LDA predicts that low quartz (SiO2) has an energy relative to the C2 structure of -54.44 meV/atom.

PBE+D3 predicts that CO2 (P6_222) (remark: doubtful: it includes the strain energy of another functional's geometry) has an energy relative to the C2 structure of 243.9 meV/atom.

revTPSS gives TeSe (F-43m) (remark: doubtful: it includes the strain energy of another functional's geometry) an energy relative to the C2 structure of 552.2 meV/atom.